vdW-DF-cx predicts that technetium ditelluride in C2/m, monoclinic has an energy of formation of -0.2 eV/atom. HSE06+D3 gives indium selenobromide in P21/c, monoclinic an energy of formation of -0.8 eV/atom. DFT-r2SCAN predicts that Mg2Hf2ZrH10 in R-3m, rhombohedral has an energy of formation of -0.5 eV/atom. DFT-r2SCAN predicts that Ba5Nb2O9 in I4/mmm, tetragonal has an energy of formation of -3.0 eV/atom.